compound; space group; system; functional; remark; mean density of states in a window of roughly ±0.4 eV centred on EF [states/eV per atom]
MgSnS₂; #99; under an applied pressure of 4 GPa; rev-vdW-DF2; doubtful; 0.093